Crystal, Space group, Theory, Result
Cs3Rb5H8, R-3m, r2SCAN+rVV10, electron mass (in the ab plane) 0.49 m_e; electron mass (along c) 0.56 m_e
tetragonal Ga4Mg4Sr5, No. 87, DFT (r2SCAN), site moments (Ga) 0.09 μB
tetragonal MnSiSm, No. 129, DFT (r2SCAN), nearest neighbours (Mn–Si) 2.57 Å; nearest neighbours (Sm–Si) 3.05 Å
trigonal Br6KNaU, No. 163, hybrid DFT (HSE06), calculated least direct gap 3.18 eV
tetragonal Al4Mo2Y, No. 139, DFT (r2SCAN), interband ε2 (3 eV) 13; interband ε2 (5 eV) 13
monoclinic BeF6KSc, No. 11, DFT (r2SCAN), mean Bader charge (K) 0.91 e; mean Bader charge (Be) 1.78 e; mean Bader charge (Sc) 2.29 e; mean Bader charge (F) -0.83 e
monoclinic B4Cr3W2, No. 14, DFT (r2SCAN), mean Bader basin volume (W) 12.8 Å³; mean Bader basin volume (Cr) 8.5 Å³; mean Bader basin volume (B) 8.6 Å³
BaRhBiAs, P4/nmm, r2SCAN+rVV10, interband ε2 (3 eV) 6.9; interband ε2 (5 eV) 6.7